Simulation summary

compound	space group	case	method	result	measured
Sc4Se3S2	C2/m	(31-2) surface	r2SCAN+rVV10	E_vac − EF 3.56 eV	-
monoclinic BiS2(3 1 -2) slab	C2/m	-	r2SCAN+rVV10	E_surf 0.45 J m⁻²	-
tetragonal Al2SnSe(1 1 0) slab	I-42d	-	r2SCAN	E_surf 0.58 J m⁻²	-
tetragonal LiBSe2	I-42d	temperature: 300	r2SCAN+rVV10	LTC in the direction of easiest heat flow at 300 K from the phonon Boltzmann equation at the r2SCAN level 11.24 W/(m·K); Tr(κL)/3 of the isotopically pure material at 300 K (BTE, r2SCAN functional) 10.93 W/(m·K); proportion of heat-carrying phonon scattering due to four-phonon interactions in an r2SCAN BTE calculation at 300 K 7.0 %; thermal-conductivity-weighted median phonon mean free path at 300 K from r2SCAN BTE calculations 68.2 nm; κL along a at 300 K (BTE, r2SCAN) 10.03 W/(m·K); κph(300 K) parallel to b from the Peierls–Boltzmann equation at the r²SCAN level 10.03 W/(m·K)	-
monoclinic Mn3SbTe2	Cm	-	r2SCAN	average volume per atom 30.9 A^3/atom	-
rhombohedral CaHgPo2	R-3m	-	r2SCAN+rVV10	magnetization M 0.00 μB per atom	-
CdTeSe	P213	element: Te	r2SCAN+rVV10, harmonic	single-axis r.m.s. atomic displacement √⟨u²⟩ of Te at T = 298 K (r2SCAN with van der Waals correction) 0.111 Å	-
orthorhombic Ta2NbRu3	Pmma	-	G₀W₀@r2SCAN	τe at 2 eV (G₀W₀) 5.5 fs; λ_IMFP of electrons at an energy of 2 eV (G0W0) 1.7 nm; λ_IMFP of electrons at an energy of 5 eV (G0W0) 0.9 nm; hot-hole lifetime at 2 eV (G0W0) 11.0 fs; hole λ_inel (2 eV, G₀W₀) 3.9 nm	-
orthorhombic CdZnP4	P2_12_12_1	temperature: 300	Boltzmann equation in PET-MAD, on a structure that the potential relaxed and DFT didn't	isotropic average of the lattice thermal conductivity κl at 300 K from MLP-based BTE calculations 7.26 W/(m·K); largest eigenvalue of the κl tensor at 300 K (MLIP + BTE) 7.58 W/(m·K); lattice thermal conductivity along the least conductive direction at 300 K (BTE, machine-learned potential) 6.85 W/(m·K); max-to-min anisotropy ratio of the phonon thermal conductivity at 300 K from BTE calculations with a machine-learned force field 1.11; average isotopically pure lattice thermal conductivity at 300 K (BTE, machine-learning potential) 7.46 W/(m·K); MLIP-BTE average phonon linewidth normalized by frequency at 300 K 1.13 %	-
rhombohedral MgGe4Se5	R3m	-	r2SCAN+rVV10	volumetric mass density 5.41 g/cm³; ΔE vs. competing phases 90 meV/atom; cohesive energy 3.55 eV atom⁻¹	-
monoclinic CuO	C2/c	temperature: 300	r2SCAN+U	four-phonon contribution to the total scattering rate of heat-carrying phonons at 300 K (BTE, r2SCAN+U) 7.6 %; Λ50 (r2SCAN+U phonon BTE, 300 K) 81.1 nm; enhancement of lattice thermal conductivity by isotopic purification at 300 K (r2SCAN+U) 3.8 %	-
trigonal Sr3LaAgMn2O9	P321	temperature: 300	r2SCAN+U	four-phonon contribution to the total scattering rate of heat-carrying phonons at 300 K (BTE, r2SCAN+U) 6.8 %; Λ50 (r2SCAN+U phonon BTE, 300 K) 28.0 nm	-
tetragonal CuZn4O5	I-4	-	r2SCAN+U	G 33 GPa; E-modulus 93 GPa	-
tetragonal Si(SeO3)2	P4_2/m	-	HSE06+D3	average volume per atom 17.3 A^3/atom	-
cubic HfSi	F-43m	-	HSE06	calculated smallest direct band-gap energy Eg,dir 0.55 eV; volumetric mass density 6.15 g/cm³; ΔE vs. competing phases 1388 meV/atom	HfSi (FeB type, Pnma): density 10.27 g/cm³
tetragonal Ag2BeSnS4	I-4	-	r2SCAN	average volume per atom 21.2 A^3/atom	-
monoclinic Cs4Te3S3	P2_1	-	r2SCAN+rVV10	G 9 GPa; E-modulus 24 GPa	-
HfTi2VCN3	P4/mmm	-	r2SCAN	compression modulus 262 GPa	-
CuPt-ordered InGaP2	R3m	-	HISS	calculated HISS band gap 1.86 eV; calculated HISS minimum direct gap minus fundamental gap 0.00 eV	band gap 1.85 eV (CuPt-ordered, 298 K, ordered alloy, smallest gap observed)
hexagonal Ni3ZnInGa	P-6m2	-	r2SCAN	electrical resistivity of a square nanowire 8 nm wide at 300 K (r2SCAN) 10.4 μΩ·cm	-
BeSnP2	I-42d	temperature: 300, carriers: electrons, doping: 19	r2SCAN	electron mobility μe at 300 K along the second-highest-mobility axis (AMSET) 563 cm²/Vs; relative contribution of polar optical phonons to electron scattering in the pure crystal at 300 K 92 %; electron POP scattering rate at 300 K (undoped crystal) 11.5 per ps; AMSET-calculated mobility at 300 K for an electron concentration of 10¹⁹ cm⁻³ 197 cm²/Vs; AMSET n-type conductivity at 300 K for n = 10¹⁹ cm⁻³ 316 S/cm; (S²σ)_max along the best-performing axis (n-type, T = 300 K, AMSET) 42.6 μW/(cm K²)	-
monoclinic InAlF4	Cc	-	HSE06	calculated band gap 2.97 eV	-
cubic RuP3(1 0 0) slab	Im-3	-	r2SCAN	E_surf 0.87 J m⁻²	-
trigonal La2AlBr3	P-3m1	-	r2SCAN	ρ0λ 37.7 10⁻¹⁶ Ω m²; ρλ figure of merit along the optimum axis 25.2 10⁻¹⁶ Ω m²; majority-minus-minority spin polarisation of the current 14 %	-